Simulation summary

r²SCAN ΔSCF on r²SCAN+rVV10 geometries gives a Cl atom (in Cl5Si2; bonded to Si; one of 5 alike) of the adsorbed product of the step O-H* + Si2Cl6 → O-Si(SiCl3)Cl2* + HCl (SiCl3 = trichlorosilyl) on amorphous Al2O3 with 7.2 OH per nm² (coverage 0.90 per nm²) (remark: its lab check passed, but had no case like this; one small patch, and a learned potential made the glass; the surface is metastable, as it has a lower form; the product may have lower forms) a BE(Cl 2p3/2) relative to E_vac of the surface prior to adsorption (single-line experimental calibration) of 205.28 eV. r²SCAN ΔSCF on r²SCAN+rVV10 geometries gives a Cl atom (bonded to B, and to Cu of the surface; one of 2 alike) of intact adsorbed BCl3 on Cu(100) (clean surface) (coverage = 0.99/nm2) (remark: its lab check passed, but had no case like this) a binding energy of the Cl 2p3/2 photoemission line (zero at the Fermi level, calibrated using one measured line) of 199.21 eV. RPBE ΔSCF on r²SCAN+rVV10 geometries predicts that a Cl atom (bonded to 3 Pd of the surface; one of 2 alike) of reacted Cl2 (split into 2 × Cl (on Pd)) on Pd(111) (clean surface) (coverage = 0.95/nm2) (remark: other products may be lower) has a binding energy of the Cl 2p3/2 photoemission line (zero at the Fermi level, calibrated using one measured line) of 198.12 eV. PBEsol ΔSCF on r²SCAN+rVV10 geometries gives a Cl atom (bonded to Si, and to Ir of the surface) of intact adsorbed SiCl2 on Ir(111) (clean surface) (coverage = 0.98/nm2) (remark: its lab check passed, but had no case like this; at best metastable, as a reacted form is lower) a binding energy of the Cl 2p3/2 photoemission line (zero at the Fermi level, calibrated using one measured line) of 198.79 eV. HSE06 ΔSCF on r²SCAN+rVV10 geometries gives a Cl atom (bonded to Al, and to Hf of the surface) of intact adsorbed AlCl3 on fluorinated m-HfO2(-111) at a coverage of 18.3 F atoms nm⁻² (coverage = 0.76/nm2) (remark: its lab check passed, but had no case like this; the surface is metastable, as it has a lower form; a bond of the surface opens) a BE(Cl 2p3/2) relative to E_vac of the surface prior to adsorption (single-line experimental calibration) of 206.72 eV. r²SCAN ΔSCF on r²SCAN+rVV10 geometries gives a Cl atom (bonded to Ta of the surface; one of 2 alike) of reacted GeCl4 (split into Cl2Ge (on Ta) and 2 × Cl (on Ta)) on TaN(100) (cubic, clean, distorted) (coverage = 0.65/nm2) (remark: its lab check passed, but had no case like this; the thin slab distorts; the surface is metastable, as it has a lower form; the slab is probably too thin, so it may be 0.4 eV off; other products may be lower) a binding energy of the Cl 2p3/2 photoemission line (zero at the Fermi level, calibrated using one measured line) of 198.36 eV. PBEsol ΔSCF on r²SCAN+rVV10 geometries gives a Cl atom (bonded to Zr, and to Ge of the surface) of intact adsorbed ZrCl4 on clean Ge(100)-p(2×2) with buckled dimers (coverage = 0.78/nm2) (remark: its lab check passed, but had no case like this) a BE(Cl 2p3/2) relative to E_vac of the surface prior to adsorption (single-line experimental calibration) of 203.95 eV.